First-principles data

1. MgRuCuSi (F-43m): SevenNet-0 (machine-learned potential) arithmetic mean of the Voigt and Reuss shear moduli 25.42 GPa, polycrystalline Young's modulus (Hill) 72.72 GPa, elastic modulus C11 222.3 GPa, elastic modulus C12 149.9 GPa, elastic modulus C44 20.00 GPa, Poisson's ratio (Hill) 0.430
2. MgNdCo2P2 (P-3m1): SevenNet-l3i5 (machine-learned potential) arithmetic mean of the Voigt and Reuss shear moduli 53.43 GPa, polycrystalline Young's modulus (Hill) 139.3 GPa, elastic modulus C11 179.7 GPa, elastic modulus C12 82.73 GPa, elastic modulus C13 84.44 GPa, elastic modulus C33 203.8 GPa
3. wolframite-type gallium niobate: vdW-DF2 arithmetic mean of the Voigt and Reuss shear moduli 68.28 GPa, polycrystalline Young's modulus (Hill) 181.2 GPa, Poisson's ratio (Hill) 0.327, longitudinal sound velocity v_l (polycrystalline) 6.977 km s⁻¹, transverse wave speed c_T in a polycrystalline solid 3.537 km s⁻¹
4. Pb2Sn2HgS5 (Cm): MACE-MPA-0 (machine-learned potential) arithmetic mean of the Voigt and Reuss shear moduli 14.12 GPa, polycrystalline Young's modulus (Hill) 36.96 GPa, Poisson's ratio (Hill) 0.309, longitudinal sound velocity v_l (polycrystalline) 2.837 km s⁻¹, transverse wave speed c_T in a polycrystalline solid 1.491 km s⁻¹, Debye temperature from elastic constants 166.5 K